| Compound | Case | Method | Remark | Barrier for the same area of wall without the defect [eV] |
|---|---|---|---|---|
| Al in place of Hf paired with a vacancy of O at the 180° domain wall on (100) in polar orthorhombic (Pca21) HfO2 | with the tetragonal pattern kept and the polar layers in register, charge +1, defect at (0, 0, 0) and (0.25, -0.25, 0.25) of the non-polar parent's cell, 3-fold O site, one defect per 51 Å² of wall, wall moving with oxygen staying in its cation tetrahedron | HSE06 on r²SCAN+rVV10 geometries | not checked against measurements; depends on the cell's width | 0.337 |
| Bi_Hf at the 180° domain wall on (010) in polar orthorhombic Hf₀.₅Zr₀.₅O₂ (space group Pca2_1) | for a defect in the -1 charge state at (0, 0, 0) of the nonpolar parent cell, one per 53 Å² of wall, cation layers alternating along c, tetragonal distortion inverted, polar layers in registry, Pbca-like wall advancing as O moves through the cation plane | HSE06 on r²SCAN+rVV10 geometries | not checked against measurements | 0.849 |
| N_O at the 180° domain wall on (110) in polar orthorhombic Hf₀.₅Zr₀.₅O₂ (space group Pca2_1) | with the tetragonal pattern reversed and the polar layers in register, cations ordered in planes that alternate along c, charge -1, defect at (0.25, 0.75, 0.25) of the non-polar parent's cell, 3-fold O site, one defect per 74 Å² of wall, wall moving with oxygen crossing the cation plane | HSE06 on r²SCAN+rVV10 geometries | not checked against measurements; depends on the cell's width | 0.283 |
| proton sitting on O at the 180° domain wall parallel to (100) in the polar orthorhombic Pca2₁ phase of HfO₂ | with the tetragonal pattern reversed and the polar layers in register, charge +1, defect at (0.25, 0.75, 0.25) of the non-polar parent's cell, 3-fold O site, one defect per 51 Å² of wall, wall moving with oxygen crossing the cation plane | HSE06 on r²SCAN+rVV10 geometries | not checked against measurements | 0.097 |
| La in place of Hf paired with a vacancy of O at the 180° domain wall on (110) in polar orthorhombic (Pca21) Hf0.5Zr0.5O2 | with the tetragonal pattern reversed and the polar layers in register, cations ordered in planes that alternate along c, charge +1, defect at (0, 0, 0) and (0.25, -0.25, 0.25) of the non-polar parent's cell, 3-fold O site, one defect per 74 Å² of wall, wall moving with oxygen crossing the cation plane | r²SCAN on r²SCAN+rVV10 geometries | not checked against measurements; depends on the cell's width | 0.262 |
| paired B_Al and O_N substituents at the 180° DW on (101̄0) in wz-AlN | zigzag inversion domain boundary (IDB*), charge state q = +1, defect at fractional coordinates (0.333, 0.667, 0) and (-0.333, 0.333, 0) of the non-polar parent cell, one defect per 93 Å² of wall, planar wall motion | r²SCAN on r²SCAN+rVV10 geometries | not checked against measurements | 3.110 |
| Ge_Zr at the 180° domain wall on (010) in polar orthorhombic ZrO₂ (space group Pca2_1) | defect of charge 0 at (0, 0, 0) in paraelectric parent coordinates, one per 54 Å² of wall, tetragonal pattern unreversed, polar layers unshifted, oxygen staying within its cation tetrahedron as the wall advances | r²SCAN+rVV10 | not checked against measurements | 0.096 |
| wz-AlN with V_N at the 180° DW on (213̄0) | IDB* structure, kink-kink separation 2.5 cells, kink-mediated wall motion using the existing kinks, defect charge state q = +3, areal density 1/(123 Å²) on the wall | r²SCAN on r²SCAN+rVV10 geometries | not checked against measurements | 1.519 |
| aluminum replacing zirconium paired with a vacancy of oxygen at the 180-degree domain wall on (100) in polar orthorhombic (Pca21) ZrO₂ | with the tetragonal pattern reversed and the polar layers in register, charge +1, defect at (0, 0, 0) and (0.25, -0.25, -0.25) of the non-polar parent's cell, 3-fold O site, one defect per 51 Å² of wall, wall moving with oxygen crossing the cation plane | r²SCAN+rVV10 | not checked against measurements | 0.077 |
| vacancy on the O sublattice at the 180° ferroelectric domain wall on (010) in polar orthorhombic (Pca2₁) Hf₀.₅Zr₀.₅O₂ | with tetragonal displacements inverted across the wall and no slip of the polar layers, giving local Pbca order, alternating cation planes normal to c, charge state +2, 4-fold coordinated oxygen site at (0.25, 0.25, 0.25) in reduced coordinates of the nonpolar parent, 53 Å² of wall per defect, wall motion taking oxygen across the cation plane | r²SCAN on r²SCAN+rVV10 geometries | not checked against measurements | 0.774 |
| vacancy on the O sublattice at the 180° ferroelectric domain wall on (100) in polar orthorhombic (Pca2₁) HfO₂ | tetragonal mode in phase across the wall, in-register polar layers, +2 charge state, defect position (0.25, 0.25, 0.25) in nonpolar parent cell units, O site of coordination number 4, one defect every 51 Å² of wall, non-crossing wall motion (O within its cation tetrahedron) | r²SCAN on r²SCAN+rVV10 geometries | not checked against measurements; depends on the cell's width | 0.321 |
| N in place of O at the 180° domain wall on (100) in polar orthorhombic (Pca21) HfO2 | with the tetragonal pattern reversed and the polar layers in register, charge -1, defect at (0.25, 0.75, 0.25) of the non-polar parent's cell, 3-fold O site, one defect per 51 Å² of wall, wall moving with oxygen crossing the cation plane | LDA on r²SCAN+rVV10 geometries | not checked against measurements | 0.124 |
| Nb_Hf at the 180° domain wall on (010) in polar orthorhombic HfO₂ (space group Pca2_1) | defect of charge +1 at (0, 0, 0) in paraelectric parent coordinates, one per 53 Å² of wall, tetragonal pattern unreversed, polar layers unshifted, oxygen staying within its cation tetrahedron as the wall advances | r²SCAN+rVV10 | not checked against measurements | 0.264 |
| Y in place of Hf paired with a vacancy of O at the 180° domain wall on (010) in polar orthorhombic (Pca21) HfO2 | with the tetragonal pattern reversed and the polar layers in register, which is locally Pbca, charge +1, defect at (0, 0, 0) and (-0.25, -0.25, 0.25) of the non-polar parent's cell, 3-fold O site, one defect per 53 Å² of wall, wall moving with oxygen crossing the cation plane | LDA on r²SCAN+rVV10 geometries | not checked against measurements | 0.840 |
| lanthanum replacing zirconium paired with a vacancy of oxygen at the 180-degree domain wall on (010) in polar orthorhombic (Pca21) ZrO₂ | Pbca-like wall with tetragonal mode reversed and polar layers in registry, q = +1, defect pair at (0, 0, 0) and (0.25, -0.25, 0.25) in the nonpolar parent cell, 3-fold coordinated O site, one pair per 54 Å² of wall, wall motion with O passing through the cation plane | r²SCAN on r²SCAN+rVV10 geometries | not checked against measurements | 0.688 |
| Hf_Zr at the 180° domain wall on (100) in polar orthorhombic ZrO₂ (space group Pca2_1) | defect of charge 0 at (0, 0, 0) in paraelectric parent coordinates, one per 51 Å² of wall, tetragonal pattern unreversed, polar layers unshifted, oxygen staying within its cation tetrahedron as the wall advances | LDA on r²SCAN+rVV10 geometries | not checked against measurements; depends on the cell's width | 0.186 |